Compound  Space group  Method  Shear modulus [GPa]  Young's modulus E [GPa]  Poisson's ratio  Density [g/cm3]  Bulk modulus −V(∂P/∂V) [GPa]  Universal anisotropy index (5G_V/GR + KV/KR − 6)
monoclinic La3Rh2Al4  No. 12  r²SCAN  32.4  84.5  0.30  5.89  71.4  0.47
h-ZrRuP  P-62m  r²SCAN  95.4  251  0.31  8.12  224  0.05
Ti2IrGa  Cmmm  r²SCAN  81.4  212  0.30  9.82  180  0.43
ZnCoTeO6  P-31c  r2SCAN+U  64.5  170  0.32  6.11  146  0.84
triclinic TbWO4Br  No. 2  r²SCAN  22.6  58.4  0.29  6.42  44.0  3.3
MgPt2  C2/m  r²SCAN  74.7  197  0.32  14.9  178  0.57
monoclinic Ag(C4H4N2)(NO2)  No. 15  r2SCAN+rVV10  6.2  17.1  0.38  2.72  20.7  4.7
trigonal Co(BrO4)2·6H2O  No. 164  r2SCAN+rVV10  13.6  34.0  0.25  2.70  17.0  1.9